DFT results

formula	case	method	remark	log10 of the ratio of the uptake rate on W(110) to that on Si3N4 at 150 °C	log10 of the ratio of the uptake rate on W(110) to that on Si3N4 at 250 °C	log10 of the ratio of the uptake rate on W(110) to that on Si3N4 at 350 °C
clean W(110) vs. a-Si3N4, σ(NH2) = 4.3 nm⁻², σ(NH) = 4.3 nm⁻²	initial uptake of bis(ethylbenzene)molybdenum after the inhibitor bis(dimethylamino)dimethylsilane (100 Pa; a layer with a one-molecule gap in each cell wherever it stays), at 10 Pa precursor	transition-state theory on optB88-vdW//r²SCAN+rVV10 (no better than guessing on published processes)	r2SCAN+rVV10 missed its lab check on sticking probabilities; first steps on ideal surfaces, not a film's selectivity; one patch of a glass that a learned potential made; the slab has a lower form; this approach missed its lab check on selectivity; uptake on Si3N4 is rough; uptake on W(110) may be too high	14.7	13.2	12.2